Calculated properties

Sc2S1.1Se1.9 (No. 70), random substitutional alloy by DFT-r2SCAN -> ΔE_f -2.05 eV/atom
CrGeTe3 (No. 148) by r2SCAN+rVV10 -> ΔE_f -0.30 eV/atom
Bi1.25Cr0.75S3 (No. 1), random substitutional alloy by r2SCAN+rVV10 (remark: The cell didn't keep the structure that is given, since its atoms moved up to 1.3 Å from their sites, so its values are those of a distorted form) -> ΔE_f -0.57 eV/atom
Cu2Mg0.25Mn0.75SiSe4 (No. 31), random substitutional alloy by DFT-r2SCAN -> ΔE_f -0.54 eV/atom
Pb0.938V0.062O (P4/nmm), random alloy by r2SCAN+rVV10 -> ΔE_f -1.30 eV/atom
Hf2Cr2C3 (No. 12) by DFT-r2SCAN -> ΔE_f -0.56 eV/atom
ThCr2Si2-type PrCo2P2 by DFT-r2SCAN -> ΔE_f -0.98 eV/atom
Fe0.75Pb0.25Pt3 (No. 221), random substitutional alloy by DFT-r2SCAN -> ΔE_f -0.23 eV/atom
Sc2Se3 (P-3m1) by r2SCAN+rVV10 -> ΔE_f -1.90 eV/atom
SrN2 (No. 139) by DFT-r2SCAN -> ΔE_f -0.65 eV/atom
A-site-ordered perovskite SrCu3Fe4O12 by r2SCAN+U -> ΔE_f -1.44 eV/atom
Ca0.625Sr0.375SiO3 (P-1), random alloy by DFT-r2SCAN -> ΔE_f -3.26 eV/atom